* gas-phase dissociation ZrCl2(OiPr) → ZrCl(OiPr) + Cl: B2GP-PLYP-D3(BJ)//ωB97X-D3(BJ) (remark: not checked against measurements; a ground state's spin is unsure) BDE(0 K) 5.43 eV
* dissociation of ReF₂ into ReF and F in the gas phase: ωB97M-V//ωB97X-D3(BJ) (remark: not checked against measurements; a ground state's spin is unsure) BDE(0 K) 5.12 eV
* dissociation of GaH₃(NH₃) into GaH₂(NH₃) and H in the gas phase: ωB97M-V//ωB97X-D3(BJ) (remark: not checked against measurements) BDE(0 K) 3.55 eV
* dissociation of RhO(OH)₂ into Rh(OH)₂ and O in the gas phase: B2GP-PLYP-D3(BJ)//ωB97X-D3(BJ) (remark: not checked against measurements) BDE(0 K) 4.19 eV
* the gas-phase dissociation SH(NMe2) → S(NMe2) + H: B2GP-PLYP-D3(BJ)//ωB97X-D3(BJ) (remark: not checked against measurements) BDE(0 K) 2.80 eV
* dissociation of CF₂ClBr into CF₂Cl and Br in the gas phase: r²SCAN-D4//ωB97X-D3(BJ) (remark: not checked against measurements) BDE(0 K) 2.66 eV
* the gas-phase dissociation TMDSO → (CH3)2SiHOSi(CH3)2 + H, parent molecule: 1,1,3,3-tetramethyldisiloxane: ωB97M-V//ωB97X-D3(BJ) (remark: not checked against measurements) BDE(0 K) 4.06 eV
* gas-phase dissociation HfCl3(OMe) → HfCl2(OMe) + Cl: ωB97M-V//ωB97X-D3(BJ) (remark: not checked against measurements) BDE(0 K) 5.30 eV
* gas-phase dissociation HfEtCl3 → HfCl3 + C2H5: ωB97M-V//ωB97X-D3(BJ) (remark: not checked against measurements) BDE(0 K) 3.20 eV
* gas-phase dissociation CF3CF2CHF2 → n-C3F7 + H, parent molecule: 1,1,1,2,2,3,3-heptafluoropropane: B2GP-PLYP-D3(BJ)//ωB97X-D3(BJ) (remark: not checked against measurements) BDE(0 K) 4.25 eV
* gas-phase dissociation GaH(NMe2) → GaH + NMe2: CCSD(T)//ωB97X-D3(BJ) (remark: not checked against measurements) BDE(0 K) 1.69 eV
* gas-phase dissociation MoCl3(OEt) → MoCl3 + OEt: B2GP-PLYP-D3(BJ)//ωB97X-D3(BJ) (remark: not checked against measurements; a structure keeps a stray imaginary mode) BDE(0 K) 3.48 eV
* dissociation of TeF₅ into TeF₄ and F in the gas phase: r²SCAN-D4//ωB97X-D3(BJ) (remark: not checked against measurements) BDE(0 K) 1.97 eV
* dissociation of CF₃CH₂OH into CF₃CHOH and H in the gas phase, parent molecule: 2,2,2-trifluoroethanol: r²SCAN-D4//ωB97X-D3(BJ) (remark: not checked against measurements) BDE(0 K) 3.83 eV
* the gas-phase dissociation TeOF4 → TeF4 + O: r²SCAN-D4//ωB97X-D3(BJ) (remark: not checked against measurements) BDE(0 K) 1.90 eV
* the gas-phase dissociation AlMe2(NH2) → AlMe2 + NH2: CCSD(T)//ωB97X-D3(BJ) (remark: not checked against measurements) BDE(0 K) 4.71 eV
* the gas-phase dissociation FeH(CO)4 → Fe(CO)4 + H: r²SCAN-D4//ωB97X-D3(BJ) (remark: not checked against measurements; a ground state's spin is unsure) BDE(0 K) 2.59 eV
* dissociation of SnFBr₂ into SnFBr and Br in the gas phase: r²SCAN-D4//ωB97X-D3(BJ) (remark: not checked against measurements) BDE(0 K) 1.50 eV
* the gas-phase dissociation Ru(OH) → Ru + OH: r²SCAN-D4//ωB97X-D3(BJ) (remark: not checked against measurements; an atom's spin-orbit lowering may be too small) BDE(0 K) 3.35 eV
* the gas-phase dissociation GeFCl3 → GeCl3 + F: ωB97M-V//ωB97X-D3(BJ) (remark: not checked against measurements) BDE(0 K) 5.06 eV
* Ru(CO)(NH₃)(g) dissociating to Ru(CO)(g) and NH₃(g): r²SCAN-D4//ωB97X-D3(BJ) (remark: not checked against measurements) BDE(0 K) 1.25 eV
* dissociation of ZnCl(NH₂) into Zn(NH₂) and Cl in the gas phase: ωB97M-V//ωB97X-D3(BJ) (remark: not checked against measurements) BDE(0 K) 4.62 eV
* the gas-phase dissociation SiOI2 → SiOI + I: ωB97M-V//ωB97X-D3(BJ) (remark: not checked against measurements) BDE(0 K) 2.61 eV
* gas-phase dissociation SnH2Me2 → SnHMe2 + H: CCSD(T)//ωB97X-D3(BJ) (remark: not checked against measurements) BDE(0 K) 3.26 eV
* the gas-phase dissociation SiH2(PH3) → SiH2 + PH3: CCSD(T)//ωB97X-D3(BJ) (remark: not checked against measurements) BDE(0 K) 0.94 eV
* gas-phase dissociation Mo(EtCp)(CO) → Mo(EtCp) + CO: PBE0-D3(BJ)//ωB97X-D3(BJ) (remark: not checked against measurements) BDE(0 K) 2.44 eV
* Pt(CO)₂(PF₃)(g) dissociating to Pt(CO)(PF₃)(g) and CO(g): r²SCAN-D4//ωB97X-D3(BJ) (remark: not checked against measurements) BDE(0 K) 1.39 eV
* the gas-phase dissociation ZnH(NEtMe) → ZnH + NEtMe: CCSD(T)//ωB97X-D3(BJ) (remark: not checked against measurements) BDE(0 K) 3.27 eV
* gas-phase dissociation GaMe2(NH2) → GaMe2 + NH2: ωB97M-V//ωB97X-D3(BJ) (remark: not checked against measurements) BDE(0 K) 3.98 eV
* gas-phase dissociation InH2(iPr) → InH(iPr) + H: PBE0-D3(BJ)//ωB97X-D3(BJ) (remark: not checked against measurements) BDE(0 K) 2.82 eV
* the gas-phase dissociation AlCl(OH2) → AlCl + H2O: r²SCAN-D4//ωB97X-D3(BJ) (remark: not checked against measurements) BDE(0 K) 0.34 eV
* ZnH(SiH₃)(g) dissociating to ZnH(g) and SiH₃(g): CCSD(T)//ωB97X-D3(BJ) (remark: not checked against measurements) BDE(0 K) 2.99 eV